DFT results

With HSE06 hybrid DFT, we obtain for Be_{Ni} in L12 trinickel silicide (1 in every 24 substituted) an energy of substitution of -0.66 eV.

With HSE06 hybrid DFT, we obtain for Ta_{V} in monoclinic lanthanum orthovanadate (1 in every 4 substituted) (remark: doubtful: two programs disagree under PBEsol) an energy of substitution of -0.54 eV.

With r2SCAN+SOC, we obtain for rhombohedral intermetallic BaMg2Au (#160) an average DOS within approximately ±0.2 eV of the Fermi level of 0.613 states/eV per atom and an average vF of 4.820 10⁵ m/s.

Calculations on orthorhombic InGaSbBi (#24) with rSCAN (remark: doubtful: it includes the strain energy of another functional's geometry) yield a ΔEf of -0.12 eV atom⁻¹.

Calculations on the (11-20) surface of rhombohedral lutetium bismuth oxide (LuBiO2) (#166) (5.1 Å thin film) with r2SCAN meta-GGA yield a surface energy γ of 1.07 J/m^2.

Calculations on V_{Pt}^0 (12-fold site) in tetragonal platinum indium germanide (Pt5InGe) (#123) (28-site supercell) with MS-PBEl yield an average DOS within approximately ±0.4 eV of the Fermi level of 0.419 states/eV per atom.

Calculations on the (100) surface of LaCoBC (P4/nmm) (9.3 Å film) with HSE06 hybrid DFT (remark: doubtful) yield a work function of 2.86 eV.

Calculations on the (100) monoclinic intermetallic IrRh2Co4 surface (#12) (8.5 Å thin film) with r2SCAN meta-GGA yield a work function of 4.60 eV.

With r2SCAN meta-GGA, we obtain for Ni_{Ir} in cubic cesium barium iridium hydride (CsBaIrH6) (#216) (1 in every 8 substituted) a net spin magnetisation per cell of 1 μ_B and a largest local magnetic moment (spin contribution) of 0.396 μ_B.

With r2SCAN meta-GGA, we obtain for the (0001) hexagonal intermetallic WNi3 surface (#194) (6.3 Å thin film) a ⟨dNN⟩ of 2.511 angstrom, a film thickness t from the outermost nuclear positions of 4.138 angstrom and a minimum interatomic distance of 2.502 angstrom.

Calculations on V_{S}^0 (next to 1 Au and 2 Sc) in monoclinic barium scandium gold sulfide (BaScAuS3) (#11) (48-atom host supercell, chemical potentials taken from the elemental phases) with rev-vdW-DF2 (remark: doubtful: it includes the strain energy of another functional's geometry) yield a defect formation enthalpy ΔHf of 1.91 eV.

With HSE06 hybrid DFT, we obtain for Sc substituting for Zr (site 1 of 2) in Ti2Zr2MoC5 (R3m) (1 in 8) an average DOS within approximately ±0.4 eV of the Fermi level of 0.161 states/eV per atom.

Calculations on the (110) surface of FeCoNi4 (Pmm2) (8.0 Å film) with DFT (PBEsol) yield a surface energy γ of 2.38 J/m^2.

With MS2, we obtain for triclinic Sn6Ge14As (#1) (dopants on mutually distant sites) an average DOS within approximately ±0.4 eV of the Fermi level of 0.213 states/eV per atom.

With rVV10, we obtain for a 2D form of rhombohedral VTe2H (#160) (thickness 1 layer) an electron effective mass of 0.67 mₑ.

Calculations on tetragonal intermetallic Ag3Pt4 (#139) with r2SCAN meta-GGA yield a theoretical band gap of 0.00 eV.

Calculations on Pt_{Ru} in trigonal intermetallic Ta2Ru (#164) (1 in every 12 substituted) with r2SCAN+SOC yield an average DOS within approximately ±0.4 eV of the Fermi level of 0.521 states/eV per atom.

Calculations on Rh_{In}^0 in orthorhombic rhodium indium phosphide (Rh2InP) (#59) (32-atom host supercell, chemical potentials taken from the elemental phases) with r2SCAN meta-GGA yield a defect formation enthalpy ΔHf of 2.36 eV.

With PET-MAD-S 1.6+D3(BJ) (machine-learned potential), we obtain for ZrSn2S2Se4 (Cm) a ΔEf of -0.86 eV atom⁻¹.

With HISS+SOC, we obtain for Ge_{Si} in hexagonal yttrium platinum silicide (Y2PtSi3) (#191) (1 in every 12 substituted) an average DOS within approximately ±0.4 eV of the Fermi level of 0.247 states/eV per atom.

With r2SCAN meta-GGA, we obtain for Ta_{Ti} in hexagonal titanium niobium germanide (Ti3Nb2Ge3) (#193) (1 in every 12 substituted) an energy of substitution of 0.78 eV.

Calculations on cubic rubidium lanthanum osmium oxide (Rb2LaOsO6) (#225) with MACE-MPA-0 (machine-learned potential) (remark: without LO-TO splitting) yield a highest-frequency Γ mode without LO–TO splitting of 760 cm^-1.

With PBEsol+DMFT, we obtain for the (001) surface of CoPt5Ni6 (Immm) (5.6 Å film) a largest paramagnetic-state d-shell local moment at long times of 1.725 μ_B and a max. d-shell μ_inst of 1.940 μ_B.

With r2SCAN meta-GGA, we obtain for UCoGe (Pnma) (remark: doubtful) an average DOS within approximately ±0.4 eV of the Fermi level of 1.072 states/eV per atom, a degree of spin polarisation around EF of 48.91 % and a largest local magnetic moment (spin contribution) of 2.012 μ_B.

Calculations on a neutral F vacancy (3-fold site) in CsRbHgF6 (P3m1) (27-atom cell) with r2SCAN+D4 (remark: doubtful: the cells may differ in a second way, such as a distortion that only some of them made, so their differences needn't come from the stated change) yield an average DOS within approximately ±0.4 eV of the Fermi level of 0.543 states/eV per atom.

With r2SCAN meta-GGA, we obtain for O_{As} in B8 aluminium arsenide (1 in every 18 substituted) an energy of substitution of -2.98 eV.

Calculations on trigonal hafnium iridium antimonide (Hf6IrSb2) (#157) with DFT-LDA yield an average DOS within approximately ±0.4 eV of the Fermi level of 0.665 states/eV per atom.

Calculations on Mn_{Al} (site 1 of 2) in D022 vanadium trialuminide (3.7% Mn-doped) with SCAN+rVV10 yield an average DOS within approximately ±0.4 eV of the Fermi level of 0.298 states/eV per atom, a degree of spin polarisation around EF of -25.41 %, a net spin magnetisation per cell of 6.293 μ_B and a largest local magnetic moment (spin contribution) of 3.616 μ_B.

Calculations on the (010) monoclinic intermetallic Ba2Al surface (#12) (9.1 Å thin film) with r2SCAN meta-GGA yield a work function of 2.24 eV.

Calculations on Li_{Na} (site 4 of 4) in monoclinic MgNa4Ge2Se6 (#5) (1 in every 8 substituted) with DFT (PBEsol) yield an energy of substitution of 0.04 eV.

Calculations on monoclinic lithium barium zirconium sulfide (Li2Ba2ZrS5) (#12) with DFT (PBEsol) yield a lowest zone-center optical phonon frequency (negative if imaginary) of 46.66 cm^-1.

With HSE06 hybrid DFT, we obtain for orthorhombic yttrium gallium oxide (Y3GaO) (#63) a theoretical band gap of 0.00 eV.